First-principles data

According to PBE, monoclinic Al2Ga2P3As (space group Pm, monoclinic) has a hole mass (harmonic mean over directions) of 0.288 m_e.
According to LAK, orthorhombic ZrP2S6 (space group Fdd2, orthorhombic) has a hole mass (harmonic mean over directions) of 1.643 m_e.
According to GLLB-SC, orthorhombic silicon dioxide (space group Ima2, orthorhombic) (+1.6% biaxial strain in the (001) plane, other dimensions held) (remark: doubtful) has a hole mass (harmonic mean over directions) of 7.526 m_e.
According to rev-vdW-DF2, monoclinic Ge4SSe2Te (space group Pm, monoclinic) (+1.5% uniaxial strain along [001]) (remark: doubtful) has a hole mass (harmonic mean over directions) of 0.520 m_e.
According to PBE, cubic potassium fluorosilicate (space group Fm-3m, cubic) (+1.6% uniaxial strain along [001], other dimensions held) (remark: doubtful) has a hole mass (harmonic mean over directions) of 6.510 m_e.
According to PBE+D3(BJ), trigonal Hf2SSe3 (space group P3m1, trigonal) (+2.4% uniaxial strain along [11-20], other dimensions held) has a hole mass (harmonic mean over directions) of 0.254 m_e, an energy relative to the unstrained cell of 5.001 meV/atom and a uniaxial stress, positive in tension of 2.850 GPa.
At the LDA level, rhombohedral Y2ScInN4 (space group R3m, rhombohedral) shows a hole mass (harmonic mean over directions) of 0.422 m_e.
According to PBE, monoclinic InCu7O4 (space group C2/m, monoclinic) has a hole mass (harmonic mean over directions) of 1.477 m_e, a shear modulus (Hill average) of 8.13 GPa, a Young's modulus (Hill average) of 23.58 GPa, a Poisson's ratio (Hill average) of 0.451 and a longitudinal speed of sound in a polycrystal of 3.939 km/s.